First-principles data

PET-MAD-S 1.6 (machine-learned potential) predicts that Na2AlBC2 (P-6m2) (at 2 gigapascals) has a lowest optical phonon at the zone centre (negative if imaginary) of 115.0 cm⁻¹.

MACE-MPA-0 (machine-learned potential) gives ScInAl2S6 (R3) a lowest optical phonon at the zone centre (negative if imaginary) of 90.59 cm⁻¹.

PBE gives TiSnS4 (I-4m2) a lowest optical phonon at the zone centre (negative if imaginary) of -55.85 cm⁻¹.

MACE-MPA-0+D3(BJ) (machine-learned potential) predicts that YSc3InN5 (R3m) has a lowest optical phonon at the zone centre (negative if imaginary) of 85.47 cm⁻¹.